| Crystal | Space group | Case | Theory | Remark | Result |
|---|---|---|---|---|---|
| orthorhombic ordered GaP0.4As0.2Sb0.4 | Imm2 | (100)-oriented surface, 8.1-Å-thick slab | HISS | - | conduction band minimum below the vacuum level 3.83 eV |
| MgZn7Se2Te6 | Cm | B substituting for Zn (site 6 of 7), 1 in 14 | PBEsol | doubtful: it relaxed to a cell whose proportions differ from the given one's by over 8% | ΔE_sub 3.29 eV |
| orthorhombic ordered AlP0.875As0.125 | Amm2 | neutral Al vacancy defect (VAl) (site 5 of 6), 32-atom supercell, referenced to the pure elements | PBEsol | doubtful: the cell, or its vacuum, may be too small for this result | formation energy E_f 4.16 eV |
| TiPd2 | - | (001)-oriented film, roughly 9 angstroms thick | optB88-vdW | - | electronic density of states near the Fermi level (within about 0.2 eV) 0.977 states/eV per atom |